LTO lanthanum cuprate; MVS; density of electronic states g(E) within roughly 0.4 eV on either side of the Fermi level 0.150 states/eV per atom
β-niobium subcarbide, uniaxial strain ∥ [11-20]: -3%; LDA; density of electronic states g(E) within roughly 0.2 eV on either side of the Fermi level 0.458 states/eV per atom